crystal, symmetry, theory, "formation energy of a 5 nm particle, from slabs that a learned potential relaxed and DFT didn't [eV per atom]"
Y2AlGe2, Immm, "r²SCAN, with faces that a learned potential relaxed and DFT didn't", -0.601